Q: What does GGA-PBEsol give for Sn₄Au₄LaSr (space group P4mm, #99)?
A: The ΔEf is -0.63 eV atom⁻¹.